compound	case	theory	remark	diffusion activation energy [eV]
one nitrogen atom introduced into the amorphous Ta50C25N25 structure	mean over sampled cells, zero-point vibrations neglected	PBEsol on rescaled r2SCAN geometries	not checked against measurements; a most stable site has a host atom moved to another place, and a lower one may have been missed; a cell of the glass isn't fully settled; the settled glass's own saddles weren't calculated, which makes the barrier unsure; leaves out a cell with no converged saddle; exchange with the host's own atoms wasn't searched, and may be easier; for H in metallic glasses such barriers are mostly above the measured ones; a learned potential made the glass	3.27
an extra Cl atom in amorphous Ti37Al27C36	in one cell, at the highest saddle of the easiest endless path, with nearby atoms Al 2.22, Al 2.26, Ti 2.35, Al 2.54 Å away, without zero-point energy	r2SCAN	not checked against measurements; the glass itself settled at a site, which makes this unsure; a most stable site has a host atom moved to another place, and a lower one may have been missed; for H in metallic glasses such barriers are mostly above the measured ones; a learned potential made the glass	3.10
one boron atom introduced into the amorphous Al60Ti40 structure	in one cell, at the highest saddle of the easiest endless path, with nearby atoms Al 2.13, Al 2.18, Ti 2.23, Ti 2.46, Ti 2.55, Ti 2.58 Å away, without zero-point energy	r2SCAN	not checked against measurements; a site's energy may be too low, if the glass itself settled; a most stable site has a host atom moved to another place, and a lower one may have been missed; a learned potential made the glass	2.14
one sulfur atom introduced into the amorphous Ta2N structure	in one cell, at the highest saddle of the easiest endless path, with nearby atoms Ta 2.25, Ta 2.34, Ta 2.38, Ta 2.44, Ta 2.53, Ta 2.78 Å away, without zero-point energy	RPBE on rescaled r2SCAN geometries	not checked against measurements; a most stable site has a host atom moved to another place, and a lower one may have been missed; an unconverged hop may be higher; for H in metallic glasses such barriers are mostly above the measured ones; a learned potential made the glass	3.22
one bromine atom introduced into the amorphous Ti37Al27C36 structure	in one cell, at the highest saddle of the easiest endless path, with nearby atoms Al 2.44, Al 2.53, Ti 2.55, Ti 2.56, Ti 2.86, Ti 3.25 Å away, without zero-point energy	r2SCAN	not checked against measurements; a site's energy may be too low, if the glass itself settled; a most stable site has a host atom moved to another place, and a lower one may have been missed; the chain of hops may not join up in DFT; for H in metallic glasses such barriers are mostly above the measured ones; a learned potential made the glass	2.60
one chlorine atom introduced into the amorphous TiN structure	in one cell, at the highest saddle of the easiest endless path, with nearby atoms Ti 2.34, Ti 2.39, Ti 2.44, N 2.55, N 2.60, Ti 2.62, N 2.68, Ti 2.97 Å away, without zero-point energy	RPBE on rescaled r2SCAN geometries	not checked against measurements; the glass itself settled at a site, which makes this unsure; a most stable site has a host atom moved to another place, and a lower one may have been missed; one hop may have a higher saddle; an unconverged hop may be higher; for H in metallic glasses such barriers are mostly above the measured ones; a learned potential made the glass	3.31
an extra C atom in amorphous TiSi	in one cell, at the highest saddle of the easiest endless path, with nearby atoms Si 1.89, Ti 1.99, Ti 2.00, Ti 2.08 Å away, without zero-point energy	RPBE on rescaled r2SCAN geometries	not checked against measurements; a site's energy may be too low, if the glass itself settled; a most stable site has a host atom moved to another place, and a lower one may have been missed; for H in metallic glasses such barriers are mostly above the measured ones; a learned potential made the glass	2.14
an extra F atom in amorphous Ru37Ta37N26	mean over cells, without zero-point energy	r2SCAN	not checked against measurements; a most stable site has a host atom moved to another place, and a lower one may have been missed; for H in metallic glasses such barriers are mostly above the measured ones; a learned potential made the glass	2.92
one oxygen atom introduced into the amorphous Ti42C17N41 structure	mean over sampled cells, zero-point vibrations neglected	RPBE on rescaled r2SCAN geometries	not checked against measurements; a most stable site has a host atom moved to another place, and a lower one may have been missed; an unconverged hop may be higher; a cell of the glass isn't fully settled; the settled glass's own saddles weren't calculated, which makes the barrier unsure; for H in metallic glasses such barriers are mostly above the measured ones; a learned potential made the glass	3.07
one chlorine atom introduced into the amorphous W64B20N16 structure	mean over sampled cells, zero-point vibrations neglected	RPBE on rescaled r2SCAN geometries	not checked against measurements; a most stable site has a host atom moved to another place, and a lower one may have been missed; an unconverged hop may be higher; leaves out a cell with no converged saddle; for H in metallic glasses such barriers are mostly above the measured ones; a learned potential made the glass	4.32
one fluorine atom introduced into the amorphous Ti42C17N41 structure	in one cell, highest saddle point of the easiest endless diffusion path, with Ti neighbours at 2.05, 2.13, 2.28 and 2.36 Å, ZPE neglected	r2SCAN	not checked against measurements; the glass itself settled at a site, which makes this unsure; a most stable site has a host atom moved to another place, and a lower one may have been missed; for H in metallic glasses such barriers are mostly above the measured ones; a learned potential made the glass	2.40
an extra B atom in amorphous WSi2	in one cell, at the highest saddle of the easiest endless path, with nearby atoms Si 2.07, Si 2.10, Si 2.11, Si 2.16, W 2.18 Å away, without zero-point energy	r2SCAN	not checked against measurements; a site's energy may be too low, if the glass itself settled; for H in metallic glasses such barriers are mostly above the measured ones; a learned potential made the glass	1.95
an extra O atom in amorphous TaB2	in one cell, at the highest saddle of the easiest endless path, with nearby atoms Ta 1.98, Ta 2.00, Ta 2.04, B 2.07, B 2.10 Å away, without zero-point energy	RPBE on rescaled r2SCAN geometries	not checked against measurements; a saddle's energy may be too low, if the glass itself settled; a most stable site has a host atom moved to another place, and a lower one may have been missed; for H in metallic glasses such barriers are mostly above the measured ones; a learned potential made the glass	2.58
an extra S atom in amorphous Ti35Si22N43	in one cell, at the highest saddle of the easiest endless path, with nearby atoms N 1.95, Ti 2.35, Ti 2.46, Ti 2.48, Ti 2.50, Ti 2.93 Å away, without zero-point energy	PBEsol on rescaled r2SCAN geometries	not checked against measurements; the glass itself settled at a site, which makes this unsure; the glass itself settled at a saddle, which makes this unsure; a most stable site has a host atom moved to another place, and a lower one may have been missed; for H in metallic glasses such barriers are mostly above the measured ones; a learned potential made the glass	2.55